DFT results

We ran HSE06 hybrid DFT on La2CoN2 (lanthanum cobalt nitride) in I4/mmm and found that its computed VBM–CBM gap is 0.0 eV.